Calculated properties

Task: estimate the RPBE ΔSCF on r²SCAN+rVV10 geometries result for a surface W atom (bonded to H and 10 W, and to C of the adsorbate; level with the adsorbate-free surface's top heavy atom; one of 2 alike) beside the adsorbed product of the step NMe2* → MeN=CH2* + H* (earlier: NMe2 is adsorbed alone) on bare W(110) slab (coverage 0.88 per nm²) (remark: its lab check passed, but had no case like this; the product may have lower forms).
Answer: binding energy of the W 4f7/2 photoemission line (zero at the Fermi level, calibrated using one measured line) 31.27 eV and tungsten 4f7/2 core-electron binding energy shift (ΔCEBE) from the same level in the substrate -0.12 eV